Simulation summary

Q: What does GGA-PBE give for OSZr (F-43m, #216) (remark: without LO-TO splitting)?
A: The highest optical phonon frequency at Γ is 361 1/cm.

Task: estimate the GGA-PBEsol result for NiAs-type MoN (P63/mmc, #194) (remark: without LO-TO splitting).
Answer: highest optical phonon frequency at Γ 636 1/cm